## substitutional C on the Si sublattice with added H, close to the interface of SiO₂ on 4H-SiC(11-20), 0.9 Å into the 4H-SiC from interface 1
HSE results
remark: one site in one model; its depth differs with its charge; this method missed its lab check
C-13 Fermi-contact coupling constant of the atom with the highest spin density, charge state 0: 100.7 MHz